First-principles data

r2SCAN+rVV10 gives Nb single atom on a free-standing 1H-MoTe2 monolayer with a single O-for-Te substitution in the top Te layer (most stable binding configuration) a shortest Nb-Te distance of 2.72 Å.